tetragonal Al2Zr3O (P4/mbm, #127) / HSE06 / theoretical Eg: 0.00 eV
tetragonal AlMn2 (I4/mmm, #139) / r²SCAN+rVV10 / width of the photon-energy range with indefinite permittivity: 0.00 eV / C*ab: 4 / L*: 76 / red–green coordinate a*: -2 / b* (yellowness/blueness): 4 / minimum principal-axis plasma energy ħω_p,min: 2.83 eV
cubic HfCa6O8 (Fm-3m, #225) / r²SCAN+rVV10 / bulk modulus B: 112 GPa
fluorite-type CoSi2 (Fm-3m), spin-orbit: if heavy / isotropic Eliashberg theory in r²SCAN / isotropic Eliashberg Tc: 0.4 K; vs measured: superconducting temperature = 1.4 K (CaF2 type, solid rods, approximate value)
orthorhombic Ni2La3Ge2 (Immm, #71) / GGA-PBEsol / bulk modulus B: 72 GPa
lithium niobite (NbLiO2) / r²SCAN, on the structure from r²SCANh / high-frequency dielectric constant calculated with r2SCAN: 8.22
hexagonal Zn3NiY3Ge2 (P-62m, #189) / isotropic Eliashberg theory in r²SCAN / isotropic Eliashberg Tc (r2SCAN, SOC-corrected where applicable): 0.1 K
hexagonal Ce2CaN3 (P6_3/mmc, #194) / r²SCAN / crystallographic density Dx: 6.23 g cm⁻³ / energy relative to the most stable decomposition products: 37 meV atom⁻¹ / cohesive energy: 5.61 eV atom⁻¹ / DOS at the Fermi level: 0.67 per eV per atom
Cu2CoB2O6 (P21/c) / r²SCAN+U / theoretical Kane energy parameter of the lowest vertical band-to-band transition: 0.00 eV / theoretical offset of the absorption edge above Eg: 0.28 eV / optical birefringence at 589 nm: 0.304 / index of refraction n for 589 nm light: 1.93
BeAl2Te4 (I-4), temperature: 300, mass of: Al, mass: 69.7 / Boltzmann equation in r²SCAN, with Al's mass set to 69.7 / Tr(κph)/3 at room temperature from the phonon Boltzmann equation at the r2SCAN level, with one atomic species assigned a different mass: 8.21 W/m-K / lattice thermal conductivity along the most conductive direction at room temperature (BTE, r2SCAN, atomic mass of one element changed): 8.37 W/m-K / κ_lat along the lowest-conductivity axis (T = 300 K, BTE, r²SCAN, mass of one atomic species changed): 8.13 W/m-K / ratio of maximum to minimum directional lattice thermal conductivity at room temperature from the Boltzmann transport equation with r2SCAN and an altered atomic mass for one element: 1.03 / direction-averaged κL at room temperature without isotope scattering (r2SCAN phonon BTE, modified atomic mass for one element): 8.52 W/m-K / average phonon linewidth-to-frequency ratio at room temperature from the r2SCAN Boltzmann transport equation with the mass of one element modified: 0.61 %
cubic ordered Hf0.75Zr0.25N (Pm-3m, #221) / r²SCAN / crystallographic density Dx: 12.11 g cm⁻³ / energy relative to the most stable decomposition products: 51 meV atom⁻¹ / cohesive energy: 7.38 eV atom⁻¹ / DOS at the Fermi level: 0.31 per eV per atom
Ag2Ga2TeSe3 (C2) / r²SCAN+rVV10 / bulk modulus B: 56 GPa
Pd2NbAl (Fm-3m) / G₀W₀@r²SCAN / inelastic lifetime τ of 2 eV electrons in the G0W0 approximation: 2.3 fs / inelastic mean free path of electrons at 2 eV from one-shot GW: 1.5 nm / inelastic mean free path of electrons at 5 eV from one-shot GW: 1.2 nm / quasihole lifetime at 2 eV from one-shot GW: 4.1 fs / G0W0 hole inelastic mean free path at 2 eV: 2.2 nm
rocksalt ZrSe / r²SCAN+rVV10 / formation energy from the elements: -1.20 eV atom⁻¹
RbMoSbO6 (Ima2) / r²SCAN / ε_elec from r2SCAN: 3.95
ZnAlAsS (R3m) / r²SCAN+rVV10 / formation energy from the elements: -0.79 eV atom⁻¹